{"formula": "ordered InSe0.75S0.25", "sg": "P3m1", "xc": "r2SCAN+D3(BJ)", "ΔH_f [eV atom⁻¹]": -0.68}